compound; symmetry; case; method; remark; result
α-quartz SiO2; P3_221; phosphorus dopant on a silicon site complexed with a magnesium dopant on a silicon site (P_Si–Mg_Si), charge 0, spin 1/2, about C1 symmetry, nucleus: O with 1 Si at 1.65 Å and 1 Mg at 1.99 Å, with the most spin; HSE06; HSE06, which gave the structure, may spread the hole too far; "isotropic ¹⁷O hyperfine coupling a -41.6 MHz; axial ¹⁷O hyperfine coupling b (A∥ = a + 2b) -116 MHz; quadrupole coupling eQVzz/h of ¹⁷O -12.8 MHz; field-gradient asymmetry η 0.54; net spin on the atom (in its Voronoi cell) 0.767 electrons; net s spin on the atom (in its PAW sphere) 0.011 electrons"
orthorhombic HfO2; Pca2_1; vacancy on the oxygen sublattice complexed with a vacancy on the hafnium sublattice (V_O–V_Hf), charge -1, spin 1/2, on the O site with 3 Hf at a mean 2.10 Å, about C1 symmetry, nucleus: O with 3 Hf at 2.03 to 2.14 Å, 2.72 Å from the atom with the most spin; DD-PBE0 on HSE06 geometries; "this charge is never the stable one; the electron may be partly the host's own"; "isotropic ¹⁷O hyperfine coupling a -3.68 MHz; axial ¹⁷O hyperfine coupling b (A∥ = a + 2b) -2.99 MHz; quadrupole coupling eQVzz/h of ¹⁷O 2.23 MHz; net spin on the atom (in its Voronoi cell) 0.015 electrons"